First-principles data

compound	symmetry	system	method	remark	result
gas-phase ion-pair formation e⁻ + GaMe3(NHMe2) → GaMe2(NHMe2)⁺ + CH3⁻ + e⁻	-	-	ωB97M-V//ωB97X-D3(BJ)	not checked against measurements	thermodynamic threshold energy at 0 K 8.04 eV
H-covered 4H-SiC(0001) with bilayer steps, apart from the reacting sites	-	reaction SiH3* + H* → SiH2* + H2(g) (elimination from an adsorbed fragment; the group's H leaves with the other site's H, and its Si atom bonds to that site) at two neighbouring atoms of a step's edge (C-SiH3 and C-H), A = 2.62 nm² per surface cell	transition-state theory on rev-vdW-DF2//r2SCAN+rVV10	not checked against measurements	log10 k (s⁻¹) for barrier crossing from the initial state of the path, 1100 °C 2.0; log10 k (s⁻¹) for barrier crossing from the initial state of the path, 1350 °C 3.8; log10 k (s⁻¹) for barrier crossing from the initial state of the path, 1600 °C 5.2
interstitial N at the coincidence interface of Si-terminated CoSi2(111) with two sheets of graphene	-	most stable site, one solute atom per 1.10 nm², matched at 3:7 surface cells, rotated by 10.9°, graphene strained by 0.1% and 0.1%	r2SCAN+rVV10	an idealized interface, with no sites tried inside the graphene	r_min(N–Si) measured from the solute 1.68 Å; r_min(N–Co) measured from the solute 1.88 Å; Bader charge of the nitrogen solute -2.00 e; Hirshfeld magnetic moment of the N solute 0.00 μ_B; Voronoi volume of the N solute 12.3 Å^3
(101̄4) facet of CoCl₂	-	reaction Co(HCOO)* + Cl* → Co vacancy + CoCl(HCOO)(g) at a top Co atom (originally bonded to 5 Cl), surface area of 1.49 nm² per cell	RPBE//r2SCAN+rVV10	not checked against measurements	etch product desorption energy 0.74 eV
N_O defect in amorphous InGaZnO₄	-	O site, original bond lengths Ga–O 1.85 Å, Zn–O 2.05 Å, In–O 2.16 and 2.55 Å	DD-PBE0	a learned potential made the glass; not checked against measurements, and a related check on crystals missed; one site in one model	transition level (+1/-1) below Ec 1.24 eV; transition level (+1/-1) above Ev 2.09 eV
(2×2)-O/Ru(0001) (0.25 ML, hcp hollow)	-	surface Ru atom (bonded to 9 Ru, and to O of the adsorbate; 1.2 Å below the adsorbate-free surface's top heavy atom) beside intact adsorbed MeSO3H, surface coverage 0.99 nm⁻²	r2SCAN on r2SCAN+rVV10 geometries	at best metastable, as a reacted form is lower	Bader atomic charge q(Ru) in the electronic ground state 0.17 e; final-state partial charge on Ru from Bader analysis, including the charge of the core hole -0.12 e
formation of [Cu(C₇H₆N₂)(H₂O)₂]⁺ from [Cu(H₂O)₄]⁺ and C₇H₆N₂ in water with loss of 2 H₂O	-	ligand, in any protonation state: benzimidazole	LC-ωPBE-D3(BJ)/SMD//B3LYP-D4 with no outer waters	the same calculation in ωB97M-V/SMD missed its lab check; the method's mean absolute error on like measurements is 8.8 log units	log₁₀ K_bind (25 °C) 9.1
NiAl(110) with 6.5 Cl per nm² on its terrace	-	etch step *NiCl + *Cl → NiCl2(g) (the Ni is an adatom, and takes Cl from the terrace), 0.92 nm² cell	rev-vdW-DF2//r2SCAN+rVV10	not checked against measurements; the open-shell product is less sure	reaction energy to the separated products 3.03 eV
amorphous Si₃N₄ with 4.3×10¹⁴ cm⁻² NH₂ and 4.3×10¹⁴ cm⁻² NH	-	reaction Ru(tmm)(CO)3 → Ru(tmm)(CO)2* + CO (Ru(tmm)(CO)3 = tricarbonyl(trimethylenemethane)ruthenium) at a full inhibitor layer of benzenethiol (bound by PhSH + NH2* → C6H5S* + NH3; 3.4 per nm²), less one molecule per cell,, A = 1.16 nm² per cell	rev-vdW-DF2//r2SCAN+rVV10	not checked against measurements; its edge-sharing tetrahedra may be unusually reactive; one patch of a glass that a learned potential made; the slab has a lower form	E(adsorbed products) − E(separated reactants) 1.07 eV; reaction energy from the separated reactants to the separated products 1.21 eV
sapphire (Al₂O₃)	-	Ru-on-Al substitution, net charge -1 e	DFT (PBEsol)	-	minimum principal value of the onsite force-constant tensor Φii of the ruthenium atom 34.5 eV/Å²; on-site force constant of Ru along the intermediate principal axis 35.7 eV/Å²; Ru self-force constant along the stiffest principal axis 35.7 eV/Å²
WSe₂ multilayer made of 4 monolayers ordered AbA, BaB, AcA, CaC from bottom to top	-	atomic planes listed from the bottom, A/B/C for anions and a/b/c for cations	rev-vdW-DF2 with spin-orbit coupling	not checked against measurements	layer-resolved CBM weight (layer 1, numbered bottom to top) 12 %; layer-resolved CBM weight (layer 2, numbered bottom to top) 49 %; layer-resolved CBM weight (layer 3, numbered bottom to top) 32 %; layer-resolved CBM weight (layer 4, numbered bottom to top) 6 %
amorphous In-Ga-Zn oxide (In:Ga:Zn = 1:2:1)	-	Ga atom (neighbours O at 1.75, 1.83, 1.84 and 2.17 Å; nearest metal Ga at 2.77 Å; 2.64 Å from the defect) at an O vacancy (charge +2; the missing O was bonded to 3 Ga; nearest metals Ga at 2.5 Å, Ga at 2.6 Å, Ga at 2.8 Å, Zn at 3.5 Å and Ga at 3.6 Å)	LAK ΔSCF on r2SCAN geometries	not checked against measurements; a learned potential made the glass; includes a lasting rearrangement of the glass; without the cell's charged background, about 0.2 eV higher per unit of positive charge	core-electron binding energy shift ΔCEBE of Ga 2p from the Ga mean in the defect-free film 0.42 eV
gas-phase dissociative electron attachment e⁻ + Zr(OEt)3 → Zr(OEt)2 + OEt⁻	-	-	B2GP-PLYP-D3(BJ)//ωB97X-D3(BJ)	not checked against measurements; a ground state's spin is unsure	thermodynamic threshold energy at 0 K 3.68 eV
amorphous ternary oxide containing indium and zinc in a mole ratio of 2 to 1	-	hydroxyl's H at interstitial H (charge +1)	LAK on r2SCAN geometries	such values missed their lab check, which had only other elements; a learned potential made the glass; some sites include a lasting rearrangement of the glass	avg. absolute ²H QCC (C_Q, 8 sites) 0.229 MHz; ²H C_Q magnitude (min. of 8 sites) 0.162 MHz; ²H quadrupole coupling e²qQ/h (C_Q), largest magnitude among 8 sites 0.259 MHz; SD (1σ) of abs(C_Q) for ²H over 8 sites 0.033 MHz
Pd–Os pair (neutral atoms, isolated)	-	state: lowest found, energy reference: free atoms	scalar-relativistic PBE0	not checked against measurements; lacks spin-orbit coupling, which matters here	interaction energy ΔE_int at 1.8 Å 3.172 eV; interaction energy ΔE_int at 2 Å -0.690 eV; interaction energy ΔE_int at 2.2 Å -1.976 eV
zinc-blende Si₀.₅Ge₀.₅	F4̄3m	complex formed by a B-on-Si substitution and a Si vacancy, an ordered alloy, charge 0, spin 1/2, about Cs symmetry, nucleus: Ge with 4 Si at 2.40 to 2.41 Å, 4.0 Å from the atom with the most spin, mean of 2 alike	r2SCAN on HSE06 geometries	the isotropic part lacks core polarization	isotropic hyperfine coupling A_iso of the ⁷³Ge nucleus -10.3 MHz; ⁷³Ge dipolar hyperfine constant T (A∥ = a_iso + 2T) -2.15 MHz
H–O bond scission of OH* to H* + O* over the Ni/Si termination of NiSi(111)	-	-	optB88-vdW//rev-vdW-DF2	the same calculation in rev-vdW-DF2 missed its lab check	reaction barrier measured from the adsorbed reactant 0.99 eV
InSb-I	-	Te-on-Sb substitution, chemical potentials referenced to the elemental phases	r2SCAN+rVV10 with HSE06 band edges	an unsure finite-size correction; not checked against measurements	formation energy (EF = Eg/2) -0.53 eV; defect charge state q (EF at midgap) 1 e
wurtzite AlN alloyed with Ca and Zr at 4.17% and 4.17% of the cation sites, respectively	-	no applied stress, one SQS realization with cell contents Al₄₄Ca₂Zr₂N₄₈	DFT (PBEsol)	the same calculation in r2SCAN+rVV10 missed its lab check	squared thickness-mode coupling factor k_t² 10.1 %
the reaction CH3CO* → CH3* + CO* on Ir(211)	-	-	rev-vdW-DF2	not checked against measurements	reaction energy with each species adsorbed separately -0.80 eV
amorphous SiO₂ surface bearing 4.1 OH groups per nm²	-	pivalic acid adsorbed, A = 1.45 nm² per cell	HSE06-D3(BJ)//r2SCAN+rVV10	not checked against measurements; one patch of a glass that a learned potential made; the slab has a lower form	adsorption energy of the intact molecule, negative when bound -1.36 eV
the aqueous cleavage of the Si-C bond of Si(OH)3-C≡CH (a cluster model of a low-k film, as made or after a plasma) by F⁻	-	3 further explicit waters, etchant at 1 mol/L, associative path	PBE0-D3(BJ)/SMD//B3LYP-D4	this method missed its lab check; B3LYP-D4 and ωB97M-V disagree, so the saddle may be misplaced	Δ‡G at 25 °C (greatest increase from the reactants or any preceding local minimum) 53.3 kJ mol⁻¹; per-bond log10 TST rate (rate in s⁻¹) for 1 M etchant at T = 25 °C 3.5
one adsorbed Ru atom on an Cu(100) substrate	-	-	r2SCAN+rVV10	this method missed its lab check on barriers	lowest hopping diffusion barrier 0.730 eV; adatom–surface atom exchange barrier, Eex 0.776 eV
wurtzite AlN	-	Ge-on-Al substitution, charge +1, atom: N with 1 Ge at 1.87 Å and 3 Al at 1.92 to 1.94 Å, 1.9 Å from the defect	DFT (r2SCAN)	-	ground-state q_Bader(N) -2.14 e; Bader charge difference Δq of N (defective minus pristine crystal) 0.27 e
anion dissociation (SeCl(NCO)⁻ → Se(NCO)⁻ + Cl, gas phase)	-	-	ωB97M-V//ωB97X-D3(BJ)	not checked against measurements	fragmentation energy at 0 K 2.22 eV
free-standing (01-11) film of 2 cation layers cut from hexagonal (P-3m1) La2O3	-	hkl relative to a 3.9 Å × 3.9 Å × 6.1 Å cell, unpassivated	one-shot HSE06 on r2SCAN+rVV10 orbitals and geometries	not checked against measurements	surface energy γ (mean of both faces) 0.64 J m-2; energy relative to the bulk hexagonal (P-3m1) phase 549.6 meV per cation
amorphous HfO₂ surface bearing 6.7 OH groups per nm²	-	methoxo(methyl)bis(methylcyclopentadienyl)hafnium adsorbed on a full inhibitor layer of acetylacetone (enol) (bound by Hacac + OH* → C5H7O2* + H2O; 3.3 per nm²), less one molecule per cell,, A = 1.19 nm² per cell	transition-state theory on rev-vdW-DF2//r2SCAN+rVV10	not checked against measurements; one patch of a glass that a learned potential made; with estimated vibrations	Arrhenius parameter Ea of molecular desorption at 250 °C 0.64 eV; log10 of the rate constant for non-dissociative desorption in s⁻¹ at 150 °C 11.1; log10 of the rate constant for non-dissociative desorption in s⁻¹ at 250 °C 12.6
P on Ti's site in amorphous Ti42C17N41	-	mean over sites	PBEsol on r2SCAN geometries	not checked against measurements; a learned potential made the glass; some hops differ from the host atom's; sites were chosen for an easy hop of the host's atom	binding energy to a neighboring Ti vacancy (positive = attractive) 0.62 eV; vacancy-hop activation energy relative to Ti self-diffusion (migration barrier difference minus binding energy) 0.05 eV
Sc₂O₃ in the amorphous state	-	reaction Sc-O + H2O → Sc-OH + H-O of one molecule with one Sc-O bond, one bond chosen for a low-lying TS, d(Sc–O) = 2.02 Å, ∠Sc–O–Sc = 98° and 123° from this bond, 6 O on the attacked Sc, 3 Sc on the leaving O	transition-state theory on r2SCAN+rVV10	not checked against measurements; a learned potential made the glass; other bonds change too; the attacked bond doesn't fully break; no tunnelling or back reaction	pre-exponential factor including the ZPE term at 25 °C (log10 of the value in s⁻¹) 13.2; pre-exponential factor including the ZPE term at 400 °C (log10 of the value in s⁻¹) 13.1; pre-exponential factor including the ZPE term at 900 °C (log10 of the value in s⁻¹) 13.0
zinc blende AlN with Dy on 8.33% of the cation sites	-	stress-free, one quasi-random Al44Dy4N48 cell	HSE06 on r2SCAN+rVV10 geometries	not checked against measurements	energy relative to the wurtzite-type (B4) structure 62.9 meV per formula unit
H at a subsurface interstitial site of Rh(110)	-	H coverage of 1.6 atoms/nm², most favorable site 2.15 to 4.3 Å beneath the surface	rev-vdW-DF2	-	H height above the topmost atoms of the clean surface -3.88 Å; nearest-neighbor H–Rh distance 1.92 Å; Bader net atomic charge Q(H) -0.06 e
P42/nmc-phase HfO₂ whose cation sites are 6.25% Gd and whose O sites are 1.56% vacant, the vacancies compensating the dopant	-	epitaxial constraint: polar phase (111), biaxial strain +1%, orientation of lowest energy for this phase, 1 SQS, Hf₃₀Gd₂O₆₃	r2SCAN+rVV10	the tetragonal cell is distorted, and is tetragonal only on average	volume per cation 33.51 Å^3; mean in-plane stress (tensile positive) 0.0 GPa